DFT-r2SCAN run on indium gallium oxide (amorphous, 1 In per 5 Ga), Ga atom (bonded to 5 O at 1.89 to 2.01 Å), quenched, defect-free, sample ID 3 (remark: such values missed their lab check; a learned potential made the glass) finished: quadrupole interaction constant C_Q of the ⁷¹Ga nucleus = 17.4 MHz, quadrupolar asymmetry parameter η_Q = 0.56
HSE06 on r²SCAN geometries run on gallium zinc oxide (amorphous, 5 Ga per 1 Zn), Ga atom (bonded to 4 O; 2.71 Å from the defect) at an O vacancy (charge +2; the missing O was bonded to 3 Ga; nearest metals Ga at 1.7 Å, Ga at 2.4 Å, Ga at 2.7 Å, Ga at 2.9 Å and Ga at 3.2 Å) (remark: such values missed their lab check; a learned potential made the glass) finished: quadrupole interaction constant C_Q of the ⁷¹Ga nucleus = 19.3 MHz